Within r2SCAN meta-GGA, the (101) surface of Cu2In9N8 (I-4m2) is found to have a surface energy of 1.41 J m⁻².

Within r2SCAN meta-GGA, orthorhombic perovskite lanthanum gallate is found to have a lattice thermal conductivity along the a axis at 600 K from the Boltzmann transport equation with r2SCAN of 2.74 W/(m K), a lattice thermal conductivity along the b axis at 600 K (BTE, r2SCAN) of 2.25 W/(m K), a lattice thermal conductivity κL in the c direction at 600 K from the phonon BTE with the r2SCAN functional of 2.90 W/(m K), a Λ at κ_cum/κL = 0.5 (r2SCAN phonon BTE, 600 K) of 8.5 nm, an isotope-pure κph at T = 600 K, averaged over directions (BTE, r2SCAN) of 2.64 W/(m K) and a 4-phonon to total scattering rate ratio for heat-carrying modes (phonon BTE, r2SCAN, 600 K) of 15.0 %.

CsS3YZn (No. 63) was studied in r2SCAN+rVV10, where its net spin moment equals 0.00 Bohr magnetons per atom.

BiLa6O12 (No. 148) was studied in r2SCAN meta-GGA, where its ΔEf equals -3.12 eV per atom.

Within r2SCAN with the coupling to phonons, Cu2Li (No. 227) (spin-orbit: if heavy) is found to have a Sommerfeld coefficient γ (r2SCAN, SOC-corrected where applicable) of 2.75 mJ/(mol K²).

Fe2SbTi (No. 225) was studied in r2SCAN meta-GGA, where its B0 equals 151 GPa.

hafnium disulfide (HfS2) (No. 194) was studied in r2SCAN+D4, where its volume per atom equals 22.7 Å3/atom.

beta-magnesium arsenide (carriers: holes) was studied in PBEsol, with the gap widened to HSE06's, where its electronic dielectric constant with a scissor shift to the HSE06 band gap equals 9.6 and its total (electronic + ionic) dielectric constant with the gap shifted to that of HSE06 equals 22.7.